DFT results

Bismuth substituting for sulfur in Ge4Se3S (P-1) (ordered alloy) was studied in DD-RSH-CAM (remark: this charge state isn't settled), where its distance between Bi and its nearest neighbor Ge in the +2 charge state equals 2.80 Å and its off-center distance of the Bi dopant, charge state +2 equals 0.47 Å.